Simulation summary

| formula | symmetry | case | method | remark | result |
|---|---|---|---|---|---|
| ordered Cd$_{4.5}$Zn$_{6.5}$AlO$_{12}$ | P3, no. 143 | widely separated impurity pair | r2SCAN+rVV10 | doubtful: the reference from which the result counts may be unsound | pair interaction energy E$_{int}$ (negative values indicate attraction) 1.179 eV |
| Ru$_3$CoAl$_4$ | - | (100) surface slab, ~8 Å slab cut parallel to {110} of the cubic parent structure, with Ni occupying the outermost Al sites | r²SCAN | - | magnetic moment 0.7 μB per atom |